At the vdW-DF-C09 level, monoclinic Pt$_4$S$_3$Se$_3$Te$_2$ [Pm] (uniaxial ε_[100] = +4.5%, ε$_⊥$ = 0) shows a calculated band gap of 0.00 eV.

At the r2SCANh level, CrVO4-type TiSiO$_4$ shows a calculated band gap of 2.91 eV.